Calculated properties

At the r²SCAN+SOC level, NiCo₃ (space group Pm3̄m, no. 221) shows a magnetic moment per atom of 1.6 μB per atom.